Crystal  Space group  Case  Theory  Remark  Surface energy [J/m²]  observed
SrAlSi  P-6m2  (10-12) surface  PBEsol  -  0.98  -
ThSc2Co9  R-3m, #166  (11-26) slab  r2SCAN  -  1.97  -
Tl2Ag2GeTe4  P2/c, #13  (010) slab  r2SCAN+rVV10  perhaps lowered by a distortion  0.21  -
FeIr2  Immm, #71  (001) slab  r2SCAN  -  2.70  -
Hf2ZrC2  R-3m  (01-15) surface  r2SCAN  -  1.97  -
PdGe2  Pnnm  (011) surface  r2SCAN+rVV10  -  1.09  -
boron oxide-II  -  (010) slab  r2SCAN  -  0.63  B2O3 (phase not stated): mean surface energy 0.096 J/m² (solid)
Mn5Sn7  I4mm, #107  (211) slab  r2SCAN  -  0.73  -